Calculations on GaZn<sub>4</sub> (R-3m) with r2SCAN yield a CIE 1976 lightness of 93, an a* (CIELAB colour) of 4, a CIE 1976 b* coordinate of 1 and a CIELAB chroma C* of 4.

With r2SCAN, we obtain for Al<sub>2</sub>Pd<sub>9</sub>Zr (P4/mmm) a small-sphere absorption in water over the 400–700 nm range of 12 μm²/μm³ and a small-sphere absorption in water over the 700–1350 nm range of 4.2 μm²/μm³.

With r2SCAN, we obtain for Ag<sub>4</sub>AuSr (F-43m) a distance between nearest silver atoms of 2.78 angstrom, a shortest Ag–Au distance of 3.28 angstrom and a shortest Sr–Ag distance of 3.28 angstrom.

With GW (G₀W₀@r2SCAN), we obtain for C<sub>6</sub>H<sub>11</sub>Cl<sub>3</sub>O<sub>2</sub> (P2<sub>1</sub>) a computed minimum direct band gap of 9.20 eV, a Z factor at the valence band edge of 0.82 and a QP weight at the CBM of 0.84.

Calculations on Rh4PtGa (Cmmm) with r2SCAN yield a spectral extent of optical hyperbolicity of 0.00 eV and an average interband ε₂ between 800 and 2500 nm of 82.

With r2SCAN, we obtain for LaN<sub>4</sub>Nb<sub>2</sub>Ni (Cmcm) a ⟨q<sub>Bader</sub>⟩(La) of 1.80 e, a ⟨q<sub>Bader</sub>⟩(Ni) of 0.42 e, a ⟨q<sub>Bader</sub>⟩(Nb) of 2.13 e and a ⟨q<sub>Bader</sub>⟩(N) of -1.62 e.

With r2SCAN+rVV10, we obtain for boron oxyfluoride (BOF) (Cm) (remark: elastically unstable) an elastic tensor component C<sub>46</sub> of -2.2 GPa.

Calculations on La6SbAs3P2 (C2/m) with r2SCAN+rVV10 yield a ⟨q<sub>Bader</sub>⟩(La) of 1.67 e, a ⟨q<sub>Bader</sub>⟩(Sb) of -1.54 e, a ⟨q<sub>Bader</sub>⟩(As) of -1.67 e and a ⟨q<sub>Bader</sub>⟩(P) of -1.74 e.

Calculations on Ag8Al2Sn (C2/m) with r2SCAN (remark: metallic, and in good metals electrons carry most of the heat) yield a ratio of bulk modulus to shear modulus of 3.94, a longitudinal sound velocity of 3.85 km s⁻¹, a shear wave velocity of 1.67 km s⁻¹, an average acoustic velocity of 1.89 km s⁻¹, a Debye temp. of 217 K and a minimum lattice thermal conductivity κ<sub>min</sub> of 0.60 W/m·K.

Calculations on La4RuAl (C2/c) with r2SCAN yield a volume of 30.3 Å³ per atom.

With r2SCAN, we obtain for Au<sub>3</sub>FeTi<sub>8</sub> (P4/mmm) a Ti 3d projected DOS at the Fermi level (states/eV per Ti atom) of 0.49, a Fe 3d projected DOS at the Fermi level (states/eV per Fe atom) of 0.33 and an Au 5d projected DOS at the Fermi level (states/eV per Au atom) of 0.069.

In experiments on Cs2MnP2O7 (Pnma), the density is 3.775 g/cm³ (calculated from X-ray cell). Calculations on Cs2MnP2O7 (Pnma) with r2SCAN+U yield an E<sub>hull</sub> of 0.0 meV atom⁻¹ and a ρ<sub>calc</sub> of 3.76 g/cm³.